First-principles data

orthorhombic Ca2MgPt2 (Immm, no. 71), r2SCAN-optimized geometry with lattice parameters a < b < c / GGA-PBEsol / Fermi velocity averaged over the Fermi surface: 7.18 ×10⁵ m/s
dissociation of adsorbed Si3H8 into adsorbed SiH3SiH2 and SiH3 on Si-terminated ZrSi2(021) (lattice parameters c < a < b) / harmonic transition-state theory on r²SCAN+rVV10//rev-vdW-DF2 (remark: the same calculation in rev-vdW-DF2 missed its lab check on barriers; the saddle is mainly another motion than the bond's breaking) / log10 of the backward rate constant in site⁻¹ s⁻¹ at 300 °C and unit coverages: -4.3 / log10 of the reactive sticking probability at 300 °C: -0.2
F adsorbed on clean InP(110), coverage 1.4 nm⁻², in-plane supercell area: 1.47 nm2 / rev-vdW-DF2//r²SCAN+rVV10 (remark: r2SCAN+rVV10 missed its lab check on level shifts) / shift of the vacuum level from the unmodified surface, relative to the potential deep in the slab: 0.39 eV
TiB2 (P6/mmm), Cu on Ti's site / PBEsol on r²SCAN geometries (remark: not checked against measurements; may not be converged with the cell's size) / heat of solution of copper (references: bulk Cu and bulk Ti): 5.20 eV
amorphous Ga-Zn-O with Ga:Zn = 1:5, O atom (bonded to 4 Zn; 2.81 Å from the defect) at an O vacancy holding two H (charge +2; as one H on metal and a hydroxyl; the missing O was bonded to 4 Zn; nearest metals Zn at 2.1 Å, Zn at 2.2 Å, Zn at 2.3 Å, Zn at 2.8 Å and Zn at 3.7 Å) / r²SCAN (remark: not checked against measurements; a learned potential made the glass; without the cell's charged background, about 0.2 eV higher per unit of positive charge; with the core hole its sign may differ) / O 1s binding energy shift in the initial-state approximation, relative to the O mean in the pristine film: 0.79 eV / defect-induced initial-state shift in the O 1s binding energy of the same atom: 0.62 eV
amorphous SiO2 with 4.1 OH per nm², band of the Si-O stretch of OH bonded to Si (mixed with the motion of the slab's own bonds; one mode per cell) at the reacting site before the step O-H* + SiMe3(OEt) → O-SiMe3* + EtOH, 1.5 nm² cell / GGA-PBEsol (remark: one small patch, and a learned potential made the glass) / average length of the bonds undergoing the stretching vibration: 1.646 angstrom
a-SiBCN (8 at.% H, Si28B24N54C8H10 supercell), reaction Si-C + H2O → Si-OH + H-C of one molecule with one Si-C bond, at a representative 2.01 Å Si–C bond, with the attacked Si coordinated by 2 N and 2 C, and the leaving C by 4 Si at 91°, 115° and 117° to that bond / rev-vdW-DF2 on r²SCAN+rVV10 geometries (remark: not checked against measurements; the glass is a bond-switching model; this glass's gap and easiest reactions may be those of defects) / E(pre-reaction complex) − E(empty glass) − E(free molecule): 3.85 eV
COS adsorbed on the bare (111) facet of Cu, coverage 1.14 per nm², reacted: split into CO (on Cu) and S (on Cu), 1 S-C bond opened / vdW-DF2 (remark: the same calculation in r2SCAN+rVV10 missed its lab check; other products may be lower) / energy of reactive adsorption from the gas phase, negative for exothermic adsorption: -0.96 eV
hexagonal rhenium diboride (P6_3/mmc, no. 194), r²SCAN geometry / LAK / (ρ₀λ)_a, constant mean free path: 17.8 ×10⁻¹⁶ Ω m² / product of bulk resistivity and electron mean free path for current along c, with constant mean free path: 6.28 ×10⁻¹⁶ Ω m² / ρλ product (constant mean free path, from the direction-averaged conductivity): 11.0 ×10⁻¹⁶ Ω m²
fluorine-passivated α-Al2O3(0001) with 10.2 fluorine atoms per nm², reaction Al* + TMEDA(g) → Al(TMEDA)* (TMEDA = tetramethylethylenediamine) at a top Al atom (originally bonded to 3 F and 3 O), rebuilt surface structure, A_cell = 1.37 nm² / RPBE//r²SCAN+rVV10 (remark: not checked against measurements; the starting site has a lower form; the surface has many rebuilt forms, and lower ones may exist) / reaction energy of the ligand uptake step: -0.14 eV
amorphous In-Ga-Zn oxide (In:Ga:Zn = 1:3:2), O atom (bonded to 2 Ga and 1 Zn; 3.49 Å from the defect) at interstitial H (charge -1; as H on metal; nearest metals Ga at 1.6 Å, Ga at 2.5 Å, Zn at 2.8 Å, Zn at 2.9 Å and Zn at 3.4 Å) / HSE06 on r²SCAN geometries (remark: such values missed their lab check; a learned potential made the glass; usually not the lowest form at this charge; includes a lasting rearrangement of the glass) / ¹⁷O C_Q: -4.64 MHz
H at an interstitial site in amorphous In-Ga-Zn oxide (In:Ga:Zn = 2:1:3 at. ratio) / HISS (remark: a learned potential made the glass; not checked against measurements; some of its traps are shallow in r2SCAN, and may ionise in a larger cell) / σ of ε(+1/-1) over sites: 0.19 eV / site-to-site variation (standard deviation) of the +1/-1 level, after any energetically favorable hop at each charge: 0.21 eV
orthorhombic YPdGa (Pnma, no. 62), DFT-r2SCAN optimised structure, b_0 < a_0 < c_0 / LAK / (ρ₀λ)_a, constant mean free path: 13.4 ×10⁻¹⁶ Ω m² / ρλ along the b axis at constant λ: 13.6 ×10⁻¹⁶ Ω m² / product of bulk resistivity and electron mean free path for current along c, with constant mean free path: 26.4 ×10⁻¹⁶ Ω m² / ρλ product (constant mean free path, from the direction-averaged conductivity): 16.1 ×10⁻¹⁶ Ω m²
the gas-phase reaction SiF3(NMe2) → SiF3 + NMe2 / PBE0-D3(BJ) (remark: not checked against measurements) / bond dissociation energy at 298 K (as an enthalpy): 420.3 kJ/mol / entropy of reaction at 298 K and 1 bar: 183 J/(mol K)
tetragonal BaPd2Sb2 (I4/mmm, no. 139), r²SCAN geometry / r²SCAN+SOC (remark: without dispersion, so weakly bound layers or chains may lie too far apart) / Fermi velocity averaged over the Fermi surface: 7.58 ×10⁵ m/s
polar orthorhombic ZrO2 whose cation sites are 3.12% Al and 3.12% Gd, with 1.56% of the O sites vacant to compensate, cell and ions relaxed to zero stress, single Zr30AlGdO63 SQS cell, single-domain state, 1 along the long axis, 3 along P measured from the fluorite phase / r²SCAN+rVV10 (remark: not checked against measurements) / 33 component of the piezoelectric stress tensor e: -1.68 C m⁻² / 31 component of the piezoelectric stress tensor e: -1.66 C m⁻² / 32 component of the piezoelectric stress tensor e: -1.79 C m⁻² / 15 component of the piezoelectric stress tensor e: -0.19 C m⁻² / 24 component of the piezoelectric stress tensor e: 0.82 C m⁻²
silicon-I, substitutional C impurity neighboring a substitutional Sb impurity (C_Si–Sb_Si), charge 0, spin 1/2, about C3v symmetry, nucleus: Si with 4 Si at 2.35 to 2.37 Å, 5.63 Å from the atom with the most spin, mean of 3 alike / DD-PBE0 on HSE06 geometries (remark: the isotropic part lacks core polarization) / ²⁹Si Fermi contact term: -22.5 MHz / A_dip(²⁹Si) (A∥ = A_iso + 2A_dip): -0.80 MHz
gas-phase reaction SeH(OSiMe3) → Se + SiMe3(OH) / CCSD(T)//PBE0-D3(BJ) (remark: not checked against measurements; the products need a change of spin) / single-step barrier height in enthalpy at 298 K: 166.6 kJ/mol
gaseous TaCl4(OAc), name: (acetato)tetrachlorotantalum / B2GP-PLYP-D3(BJ)//ωB97X-D3(BJ) (remark: not checked against measurements) / VIE: 11.07 eV / adiabatic ionization energy (AIE): 9.97 eV / vertical electron affinity (VEA): 1.95 eV / EA_ad: 2.22 eV / negative-ion vertical detachment energy: 2.50 eV
isolated slab with 4 metal-atom layers built from bulk ferroelectric Pca21 HfO2 in the (011) orientation, polar c axis, F⁻ adsorption on the positive face and F-for-O substitution on the negative face, 1 of each per 37 Å² surface cell / r²SCAN+rVV10 (remark: not checked against measurements) / mean bond length of F bound to 1 cation (at the polarization's positive face): 1.90 Å / mean Bader charge of F bound to 1 cation (at the polarization's positive face): -0.69 e / mean bond distance from O to its 2 nearest-neighbor cations at the surface the polarization points toward: 1.97 angstrom / mean Bader charge of 2-coordinate oxygen at the positively polarised face: -1.24 e / mean bond distance from O to its 3 nearest-neighbor cations at the surface the polarization points toward: 2.09 angstrom / mean Bader charge of 3-coordinate oxygen at the positively polarised face: -1.29 e
hexagonal tantalum nitride (P-6m2, no. 187), freestanding 2.16 nm (0001) film, 15-layer slab, Ta-terminated on both sides / r²SCAN (remark: magnetic here, unlike the bulk, perhaps spuriously) / separation of atomic planes 1 and 2 from the top after relaxation: 1.470 angstrom / separation of atomic planes 2 and 3 from the top after relaxation: 1.416 angstrom / separation of atomic planes 3 and 4 from the top after relaxation: 1.452 angstrom
the gas-phase reaction Rh(acac)(cod) → Rh(acac) + cod, acac: acetylacetonato, cod: 1,5-cyclooctadiene / a collision-limit estimate on r²SCAN-D4//PBE0-D3(BJ) (remark: not checked against measurements; a ground state's spin is unsure) / log10 of the upper-bound first-order rate constant (s⁻¹) in the high-pressure limit at 200 °C: -23.1 / log10 of the upper-bound first-order rate constant (s⁻¹) in the high-pressure limit at 300 °C: -15.4 / log10 of the upper-bound first-order rate constant (s⁻¹) in the high-pressure limit at 400 °C: -10.0
Si-H bond cleavage in Si(GeH3)(OH)2-H (SiGe cluster model) by aqueous OH⁻, 1 M etchant, 3 more waters treated explicitly, associative channel / ωB97M-V/SMD//B3LYP-D4 (remark: this method missed its lab check; the change with temperature is unreliable) / Gibbs free energy of activation ΔG‡ at 80 °C for the greatest climb from the reactants or any previously reached minimum: 48.2 kJ/mol / per-bond log10 TST rate (rate in s⁻¹) for 1 M etchant at T = 80 °C: 5.7
CH3CCH adsorbed on Co/Si-terminated CoSi2(110) / optB88-vdW//rev-vdW-DF2 (remark: the same calculation in rev-vdW-DF2 missed its lab check) / surface binding energy of the adsorbate, E_b (negative if bound): -2.44 eV / formation energy referenced to gas-phase CH4 and H2: 2.33 eV